HgZn2SSe2(010) surface [Cm, #8], 6.0 Å film by PET-MAD-S 1.6 (machine-learned potential) → surface energy 0.39 J/m2
BaAgAlGe2 [I-4m2, #119], neutral Ge-on-Al antisite defect, 25-atom cell by HISS → density of states within about 0.4 eV of the Fermi level 0.230 states/eV per atom
PdNiIn3(10-10) surface [P-3m1, #164], 7.7 Å film by DFT (r2SCAN) → surface energy 1.23 J/m2
GaB4P5 [Imm2, #44], Ge-for-B substitution (site 1 of 2), 1 in 12 by DFT (r2SCAN) → lattice constant a 3.363 Å, lattice constant b 17.06 Å, lattice constant c 4.741 Å, mean distance from the doped site to its 4 nearest neighbours 2.280 Å, change in volume per atom 3.492 %
Ti2TaNbN4 [I4/mmm, #139] by DFT (PBEsol) → energy of formation -1.54 eV/atom
NdAl2Ge2 [P-3m1] by DFT (PBEsol) → spin polarisation near the Fermi level 84.31 %, largest spin moment on one atom 3.334 μB
SbTaO4 [Pnna, #52], N-for-O substitution (2-fold site), 6.25% N by SOGGA11-X → calculated widest gap near the Fermi level 3.569 eV, calculated gap between filled and empty levels 3.569 eV, net spin moment of the cell 1 μB, largest spin moment on one atom 0.577 μB; vs lab value: undoped SbTaO4 (phase not stated): band gap 3.7 eV (powder)
Bi2Sb4S3Te6 [Cm] by r²SCAN+D3(BJ) → mean electron mass 0.28 m_e
wadsleyite-type Zn2SiO4 by hybrid DFT (HSE06) → calculated widest gap near the Fermi level 4.206 eV, calculated gap between filled and empty levels 4.206 eV; vs lab value: Zn2SiO4 (willemite, R-3): band gap 5.4 eV
Nb7Fe6 μ phase(10-11) surface, 12.6 Å film by r²SCAN+rVV10 → net moment 1.06 μB/atom
Al5P3As2 [Cm], (010) surface, 5.9 Å film by HISS → calculated smallest direct gap 1.435 eV
NbNi2Te2Se [P21/m], sheet, 2 layers by rVV10 → work function 4.79 eV
Sc5Fe2Cu [Fmmm], Ag substituting for Cu, 1 in 4 by hybrid DFT (HSE06) → density of states within about 0.4 eV of the Fermi level 0.640 states/eV per atom
Zn10STe9 [Cm], I substituting for Te (site 9 of 9), 5.56% I by DFT (r2SCAN) (remark: doubtful) → net spin moment of the cell 0.107 μB, largest spin moment on one atom 0.014 μB
SrYSb [I4/mmm, #139] by GAM → energy of formation -0.49 eV/atom
HfTiNbSi6 [Imm2, #44] by PET-OMat-S (machine-learned potential) → shear modulus (Hill average) 67.86 GPa, Young's modulus (Hill average) 174.8 GPa, Poisson's ratio (Hill average) 0.288, longitudinal speed of sound in a polycrystal 6.190 km/s, transverse speed of sound in a polycrystal 3.379 km/s, elastic Debye temperature 453.5 K
InBiO4 [Cmmm, #65], S-for-O substitution (next to 2 Bi and 1 In), 1 in 16 by B1WC → calculated widest gap near the Fermi level 1.151 eV
Ga7CuTe9 [P1, #1], middle pair by BEEF-vdW (remark: doubtful: it includes the strain energy of another functional's geometry) → interaction energy of the pair (negative for attraction) -2.330 eV
triclinic CuWO4(100) surface, 9.3 Å film by DFT (r2SCAN) (remark: not the ground state; doubtful: the run may have ended in a false, metastable or unconverged electronic or spin state) → ionization energy 5.84 eV
MgHf3Pt2 [Pmc2_1, #26] by MS1 → density of states within about 0.4 eV of the Fermi level 0.627 states/eV per atom
TaNb3N5 [Cm, #8] by PET-MAD-S 1.6 (machine-learned potential) → bulk modulus 260 GPa
TaV2Si6 [C222, #21], neutral vanadium vacancy, 36-atom cell, from the pure elements by optB88-vdW (remark: doubtful: it includes the strain energy of another functional's geometry) → defect formation energy 2.92 eV
ScIn2S4 [Imma], neutral S vacancy (next to 2 In and 2 Sc), 28-atom cell, from the pure elements by hybrid DFT (HSE06) (remark: doubtful: it includes the strain energy of another functional's geometry) → defect formation energy 1.58 eV
Hf3Zr2S2Se8, two-dimensional (2D) nanosheet by DFT (r2SCAN) → electron affinity 5.05 eV
Cr4AuGeC2 [P-6m2, #187], Sb-for-Cr substitution (site 2 of 2), 1 in 16 by DFT (r2SCAN) (remark: doubtful: the cells may be in different spin or electronic states, so their differences needn't come from the stated change) → density of states within about 0.4 eV of the Fermi level 0.514 states/eV per atom, net spin moment of the cell 18.8 μB
ordered BaIn2.5Al1.5 [P-4m2, #115] by DFT (PBEsol) → volume 26.5 Å³/atom
CsRbMgSn [Amm2] by HISS → calculated widest gap near the Fermi level 0.602 eV, calculated gap between filled and empty levels 0.602 eV
Sn3Ge3STe5 [P1, #1], neutral Sn vacancy (next to 6 Te), 24-atom cell, from the pure elements by DFT (LDA) → defect formation energy 0.65 eV
TiHf8 [P6/mmm, #191] by DFT (r2SCAN) → volume 21.5 Å³/atom
Nb3AlC2N2 [P3m1, #156] by vdW-DF-cx → density of states within about 0.4 eV of the Fermi level 0.499 states/eV per atom
Cd2Al7GeAs8S2 [Cm, #8], far pair by hybrid DFT (HSE06) (remark: doubtful: the moment doesn't fit the electron count, so bands are partly filled on this k-mesh) → calculated widest gap near the Fermi level 0.998 eV, calculated gap between filled and empty levels 0.000 eV, net spin moment of the cell 1 μB, largest spin moment on one atom 0.119 μB
Sc6P2As3Sb [C2/m, #12] by DFT (r2SCAN) → volume 20.7 Å³/atom